Calculated properties

At the PBEsol+DMFT level, TiWGe4 (space group F222) shows a maximum long-time d-shell magnetic moment in the paramagnetic phase of 0.068 Bohr magnetons, a largest instantaneous d-shell moment m_inst of 1.634 Bohr magnetons and a mass enhancement m*/m of 1.066.
At the DFT-PBEsol level, Ti₂Hf₂CN₃ (space group Imm2) (in the unit cell of Ti₂Nb₂CN₃) shows a bulk resistivity at room temperature of 14.3 μΩ cm.
According to WC, Ca₂Au₃ (space group P3̄m1) has a ΔH_f of -0.54 eV/atom.
According to DFT-PBEsol, ordered Cd₀.₂₅Zn₀.₇₅Te (space group P4̄m2) ((001) biaxial strain, ε = -0.8%) has a lowest ω_opt(Γ) (< 0 if imaginary) of 36.08 cm⁻¹.
According to hybrid DFT (HSE06), Cd₃Mg₂STe₄ (space group R3m) has a theoretical smallest valence-to-conduction band gap at the same k-point of 1.331 eV.
According to DFT (r2SCAN), Sc2Zr2BiSb (space group I4mm) (on the lattice of Sc2Ti2BiSb) has an avg. NN distance r_NN of 2.858 Å and a mean distance d_avg of the 12 nearest atoms from the Zr site of 3.095 Å.
At the DFT (r2SCAN) level, Zr8As3P (space group I4mm) shows a density of 6.992 g cm⁻³, an avg. NN distance r_NN of 2.773 Å, an a-axis length of 5.517 Å, a c-axis length of 15.38 Å, a mean nearest-neighbour (NN) distance of arsenic for a coordination number of 9 of 2.853 Å and a mean nearest-neighbour (NN) distance of phosphorus for a coordination number of 9 of 2.829 Å.
According to mTASK, CsRbH2Cl4 (space group I422) (remark: doubtful) has a harmonic average of the effective mass of holes over crystal directions of 2.263 m0.
At the WC level, ScSbSe (space group P4/nmm) (uniaxial strain ε = +1.5% along [001]) shows an electronic DOS in a window of about ±0.2 eV centered on the Fermi energy of 0.433 states/eV per atom.
At the DFT-PBEsol level, TiMoPtNi (space group Pmmm) shows a V/N of 13.8 Å³/atom.
At the hybrid DFT (HSE06) level, TaGe (space group I4₁md) (in the unit cell of TaP) shows a theoretical E_gap of 0.00 eV.
At the DFT-PBEsol level, Ag₅InF₈ (space group C2/m) (remark: doubtful: the gap is so narrow that the bands may be inverted) shows a harmonic average of the effective mass of holes over crystal directions of 5.356 m0.
At the hybrid DFT (HSE06) level, ordered InAs₀.₈Sb₀.₂ (space group R3m) (at 1.5 GPa) shows a V/N of 29.0 Å³/atom.
According to DFT-PBEsol, Ba₂Ag₂SeTeF₂ (space group P4mm) ((100) biaxial strain, ε = -1.5%) has an E(ε) − E(0) of 3.075 meV/atom and a ⟨σ_∥⟩ (tension positive) of -1.476 GPa.
At the DFT (r2SCAN) level, ZnSnSbBi (space group R3m) (remark: without LO-TO splitting) shows a maximum zone-center phonon frequency (no LO-TO splitting) of 181 cm⁻¹.
According to hybrid DFT (HSE06), Li₂InAlSe₄ (space group I4̄2m) has a V/N of 24.4 Å³/atom.
According to DFT (r2SCAN), Al₈As₃N₅ (space group I4̄m2) has an electronic DOS in a window of about ±0.4 eV centered on the Fermi energy of 0.146 states/eV per atom and an energy of mixing ΔE_mix (reference states: AlAs and AlN, both in space group F4̄3m) of 435.4 meV/atom.
According to DFT-PBEsol, CsRbTeF₆ (space group P3) ((0001) biaxial strain, ε = -0.5%) has an E(ε) − E(0) of 0.108 meV/atom and a ⟨σ_∥⟩ (tension positive) of -0.177 GPa.
According to vdW-DF-cx, Li3CrMo2O6 (space group C2/m) (remark: not the ground state) has a magnetic moment per atom of 0.14 μ_B/atom.
According to DFT (r2SCAN), Hf₂VTiN₄ (space group Pmm2) (in the unit cell of Hf₂ZrTiN₄) has a theoretical E_gap of 0.00 eV.
According to TM, IrRhPt₄Al₄ (space group C2/m) has an electronic DOS in a window of about ±0.4 eV centered on the Fermi energy of 0.235 states/eV per atom.
At the DFT (r2SCAN) level, Sr₃Ca₃CoCu₂Al₃ (space group Cm) shows a d_min(Sr–first shell) of 3.254 Å and a longest center-to-vertex distance in the Sr coordination polyhedron of 3.384 Å.
At the DFT-PBEsol level, HfRhP (space group F-43m) (remark: doubtful) shows a relative permittivity ε_r (electronic contribution, averaged over directions) of 16.00 and a mean long-wavelength refractive index of 4.000.
At the DFT-PBEsol level, half-Heusler ScPdSb shows a ΔH_f of -1.07 eV/atom.